When FePd2Au2 (I4/mmm) is calculated with r²SCAN, the net magnetization is 0.00 μB per atom.

When CePdGe (Pnma) is calculated with r²SCAN, the number of 4s electrons per germanium atom in filled states is 1.4, the barycentre of the filled part of the Ge 4s band referenced to the Fermi energy is -8.52 eV, the number of 4p electrons per germanium atom in filled states is 2.9 and the barycentre of the filled part of the Ge 4p band referenced to the Fermi energy is -2.48 eV.

We ran r²SCAN+rVV10 on Tl2TbDyS4 (P2/m) and found that its conduction-band effective mass normal to the (001) plane is 0.77 mₑ, its electron m* (∥ a) is 1.3 mₑ and its effective mass of electrons along the crystallographic b axis is 1.3 mₑ.

We ran r²SCAN on La2MgPt6B (R-3m) and found that its average volume per atom is 18.9 Å³/atom.